gaseous Ga(tfac)3, tfac: trifluoroacetylacetonato | PBE0-D3(BJ) | shortest Ga-O distance, centre to ligand: 1.951 Å | d_max(Ga-O), center to ligand: 1.964 Å | IAO partial charge of the central Ga atom: 1.19 e | net atomic charge of the central gallium atom by Bader partitioning: 2.09 e
gaseous [Ga(OMe)3]2 | PBE0-D3(BJ) | shortest Ga-O distance, centre to ligand: 1.777 Å | d_max(Ga-O), center to ligand: 1.924 Å | IAO partial charge of the central Ga atom: 1.23 e | net atomic charge of the central gallium atom by Bader partitioning: 1.95 e | separation of the two central atoms: 2.919 Å
gaseous [Ga(OEt)3]2 | PBE0-D3(BJ) | shortest Ga-O distance, centre to ligand: 1.778 Å | d_max(Ga-O), center to ligand: 1.924 Å | IAO partial charge of the central Ga atom: 1.19 e | net atomic charge of the central gallium atom by Bader partitioning: 1.94 e | separation of the two central atoms: 2.917 Å